Q: What does DFT-PBEsol give for Co2Sb3 (R-3c) (remark: without LO-TO splitting)?
A: The highest phonon wavenumber at q = 0 (without LO–TO splitting) is 258 cm^-1.

Q: What does rVV10 give for an atomically thin sheet of TaMo3Se8 (Pm) (thickness 1 layer)?
A: The cleavage energy is 0.50 J/m^2.